Simulation summary

r²SCAN+D3(BJ) gives ZnCuSi in F-43m (on the lattice of AuCuSi) an average DOS within approximately ±0.2 eV of the Fermi level of 0.306 states/eV per atom and an average band velocity magnitude at E<sub>F</sub> of 10.58 10⁵ m/s.